{"compound": "hexagonal Pt2 Sn1 Y1", "space_group": "P63/mmc, No. 194", "method": "PBEsol + spin-orbit coupling", "plasma energy [eV]": 4.4, "root mean square Fermi speed [×10⁶ m/s]": 0.55, "coupling weighted logarithmic mean phonon energy [meV]": 12, "coupling weighted root mean square phonon energy [meV]": 14, "lambda times mean square phonon energy [meV²]": 61, "phonon energy below which half of lambda lies [meV]": 11}